DFT results

Compound & Space group & Case & Functional & Remark & ΔE_sub [eV] \\
\hline
Hf2GaC & P6_3/mmc & In(Ga) defect, sublattice concentration 1/8 & DFT (r2SCAN) & - & 0.28 \\
beta-TaNO & P2_1/c & P(N) defect, sublattice concentration 1/16 & DFT (PBEsol) & doubtful: the cell isn't fully relaxed & 4.54 \\
SrPd2Al & R-3m & Ca(Sr) defect, sublattice concentration 1/8 & hybrid DFT (HSE06) & doubtful: it includes the strain energy of another functional's geometry & 0.02 \\
Fe2CoGe & F-43m & Ni(Fe) defect (next to 4 Co and 4 Fe), sublattice concentration 1/16 & PET-OMat-S (machine-learned potential) & - & 0.38 \\
Cu2ZnSnS4 & I-4 & Sc substituting for Sn, 1 in 4 & hybrid DFT (HSE06) & doubtful: it includes the strain energy of another functional's geometry & -2.44 \\
Ca2Ru2O7 & I4_1/amd & Ta(Ru) defect, sublattice concentration 1/8 & r2SCAN+SOC & doubtful: it includes the strain energy of another functional's geometry & -7.17 \\
Zr2GaC & R3m & Li(Ga) defect, sublattice concentration 1/7 & BEEF-vdW & - & 1.80 \\
ilmenite-type ZnSiO3 & R-3 & In(Zn) defect, sublattice concentration 1/8 & MACE-MPA-0+D3(BJ) (machine-learned potential) & - & 0.97 \\